DFT results

## ordered RuGe0.5Si0.5 in P21, monoclinic, (001) facet, 4.8 Å film
r2SCAN results
electron work function: 4.7 eV